## sapphire (Al2O3), Y-vacancy pair (Y_Al–Vac_Al), charge 0, spin 1/2, about C1 symmetry, nucleus: O with 3 Al at 1.77 to 1.83 Å, 2.7 Å from the atom with the most spin
hybrid DFT (HSE06) results
remark: a lower, rearranged state exists
principal component of A(¹⁷O) with the smallest absolute value: 0.41 MHz
¹⁷O A-tensor eigenvalue of intermediate magnitude: 0.45 MHz
principal component of A(¹⁷O) with the largest absolute value: -12.1 MHz
core contribution to the ¹⁷O Fermi contact term: 3.12 MHz

## o-HfO2 (space group Pca2_1), C-Ti pair (C_O–Ti_Hf), charge -1, spin 1/2, on the O site with 3 Hf at a mean 2.10 Å, about C1 symmetry, nucleus: O with 4 Hf at 2.13 to 2.25 Å, 2.86 Å from the atom with the most spin
hybrid DFT (HSE06) results
remark: this charge is never the stable one; the electron may be partly the host's own
principal component of A(¹⁷O) with the smallest absolute value: -6.53 MHz
¹⁷O A-tensor eigenvalue of intermediate magnitude: -6.59 MHz
principal component of A(¹⁷O) with the largest absolute value: -15.9 MHz
core contribution to the ¹⁷O Fermi contact term: 2.27 MHz